Simulation summary

Crystal	System	Theory	Remark	Result
one F atom replacing one O atom in amorphous In-Zn oxide (In:Zn atomic ratio 2:1)	O site originally coordinated by Zn (1.90 Å) and two In (2.05 and 2.08 Å)	r²SCAN	a learned potential made the glass; not checked against measurements; one site in one model	reaction energy of filling the O vacancy (negative if favourable) (from ½F2, charge 0 when empty and +1 when filled, Fermi level at the conduction band minimum) -4.58 eV; reaction energy of filling the O vacancy (negative if favourable) (from ½F2, charge +2 when empty and +1 when filled, Fermi level at the conduction band minimum) -3.54 eV
tetragonal ZrO2 (P42/nmc) with cation sites 3.12% occupied by Sn and O sites 3.12% vacant, uncompensated	zero stress, one Zr31SnO62 special quasirandom structure (SQS)	r²SCAN	the same calculation in r2SCAN+rVV10 missed its lab check	mean static permittivity (at fixed strain) 50.5; lowest principal static permittivity (at fixed strain) 19.6; middle principal static permittivity (at fixed strain) 61.3; highest principal static permittivity (at fixed strain) 70.7
overlayer of Cl atoms on C49-TiSi2(021) (Si termination, a < c < b)	1.36 nm² of surface per periodic cell	rev-vdW-DF2	-	work function (0.7 per nm²) 4.89 eV; mean Bader charge per adsorbate (0.7 per nm²) -0.72 e; work function (3.7 per nm²) 4.62 eV; mean Bader charge per adsorbate (3.7 per nm²) -0.71 e; work function (5.2 per nm²) 5.13 eV; mean Bader charge per adsorbate (5.2 per nm²) -0.71 e
rupture of the Si–O linkage of SiF3-OSiH3 (a molecular model of SiO2) on attack by HF together with HCl in water	microsolvated by 3 additional H2O, c(preassociated etchant) = 1 mol/L, associative path	LC-ωPBE-D3(BJ)/SMD//B3LYP-D4	this method missed its lab check; in ωB97M-V/SMD it lies below a neighboring minimum, so is no barrier from that side	Gibbs energy of the second transition state relative to the separated reactants (H transfer, 25 °C) 31.7 kJ/mol; Gibbs energy of the third transition state relative to the separated reactants (Si-O forms, 25 °C) 34.5 kJ/mol
a-InGaZnO (In:Ga:Zn = 3:1:1)	In atom (neighbours O at 2.18, 2.19, 2.21, 2.23 and 2.34 Å; H at 1.86 Å; nearest metal Zn at 3.02 Å; 1.86 Å from the defect) at interstitial H (charge -1; as H on metal; nearest metals In at 1.9 Å, In at 2.1 Å, In at 2.9 Å, In at 3.2 Å and In at 3.7 Å)	HSE06 on r2SCAN geometries	such values missed their lab check, which had only other elements; a learned potential made the glass; usually not the lowest form at this charge; includes a lasting rearrangement of the glass; the sign means little, as η is near 1	quadrupole coupling C_Q of ¹¹⁵In -193 MHz; field-gradient asymmetry η 0.94
the product complex of the gas-phase protolysis Al(N(CH3)2)3 + HI → Al(N(CH3)2)2I + HN(CH3)2	singlet	ωB97X-D3(BJ)	-	H-N distance (bond that the reaction forms) 1.02 Å; H-N Mayer bond order (bond that the reaction forms) 0.93
Σ33 (441)[1-10] symmetric tilt grain boundary in fcc Al	-	r²SCAN	-	shortest Al-Al distance 2.58 Å
surface reaction Ta(CH3)3Cl2* + AlH3* ⟶ Ta(CH3)3Cl* + AlH3Cl* on the Al-terminated Al3Ta(110) slab	-	harmonic transition-state theory on r2SCAN+rVV10//rev-vdW-DF2	the same calculation in rev-vdW-DF2 missed its lab check on barriers; an adsorbed state has a lower form, perhaps behind a barrier; a lower path, on which other bonds change too, may exist	log10 of the forward rate constant in s⁻¹ (200 °C, per site at unit coverages) 0.8; log10 of the forward rate constant in s⁻¹ (300 °C, per site at unit coverages) 2.8; log10 of the forward rate constant in s⁻¹ (400 °C, per site at unit coverages) 4.1
gas-phase reaction GeMe3(NHiPr) → GeMe3 + NHiPr	-	PBE0-D3(BJ)	not checked against measurements	bond dissociation enthalpy at 298 K 330.4 kJ/mol; reaction entropy at 298 K and 1 bar 189 J/(mol K)
gaseous MoS	name: molybdenum monosulfide	binary-encounter-Bethe (BEB) theory on Hartree-Fock orbitals with an ωB97M-V threshold	not checked against measurements; its ionization threshold is unsure; Hartree-Fock's electronic state may differ from DFT's	peak total electron-impact ionization cross section 9.75 Å²; electron energy at the peak of the ionization cross section 59 eV
amorphous In-Ga oxide (In:Ga = 1:2)	Ga atom (bonded to 5 O at 1.87 to 2.11 Å), defect-free, quenched sample 1	r²SCAN	such values missed their lab check; a learned potential made the glass	quadrupole coupling C_Q of ⁷¹Ga 14.0 MHz; field-gradient asymmetry η 0.38
gas-phase reaction Cu(dmap)2 → Cu(dmap) + dmap	dmap: 1-dimethylamino-2-propoxide	optB88-vdW//PBE0-D3(BJ)	not checked against measurements	reaction enthalpy at 298 K 312.8 kJ/mol